First-principles data

Formula & System & Theory & Remark & ⁶⁷Zn quadrupole coupling C_Q (eQV_zz/h) [MHz] & Quadrupolar asymmetry parameter η$_Q$ \\
\hline
amorphous InGaZnO$_4$ (a-InGaZnO$_4$) & Zn atom (bonded to 4 O; 3.24 Å from the defect) at an O vacancy (charge 0; the missing O was bonded to 2 In, 1 Ga and 1 Zn; nearest metals In at 2.0 Å, In at 2.1 Å, Ga at 2.4 Å, Zn at 2.4 Å and In at 3.2 Å) & r2SCAN & such values missed their lab check; a learned potential made the glass & 19.0 & 0.39 \\